Formula & Case & Functional & Result \\
\hline
gaseous SbCl2(OEt) & name: dichloro(ethoxo)antimony & ωB97M-V//ωB97X-D3(BJ) & Cl 3p AO contribution to the ionized MO (vertical ionization) 42 %; Sb 5p AO contribution to the ionized MO (vertical ionization) 25 %; Sb 5s AO contribution to the ionized MO (vertical ionization) 18 %; O 2p AO contribution to the ionized MO (vertical ionization) 8 %; rms radius of the hole orbital for vertical ionization 2.2 Å \\
gaseous SbCl2(NCO) & name: dichloro(isocyanato)antimony & ωB97M-V//ωB97X-D3(BJ) & Cl 3p AO contribution to the ionized MO (vertical ionization) 50 %; Sb 5p AO contribution to the ionized MO (vertical ionization) 24 %; Sb 5s AO contribution to the ionized MO (vertical ionization) 19 %; rms radius of the hole orbital for vertical ionization 2.1 Å \\